Computed values

Formula	Case	Method	Remark	Stacking energy relative to AbbA BaC [meV per unit cell]	d_int (distance between the layers' facing atomic planes) [Å]	Electrostatic potential step Δφ across the slab (vacuum above minus below) [mV]
antiparallel bilayer of CdI2-type ZnCl2 on GaS midway between AbbA BaC and AbbA CbA stacking	site order bottom to top, uppercase = anion, coherently strained layers	r2SCAN+rVV10	not checked against measurements	11.92	3.259	66.8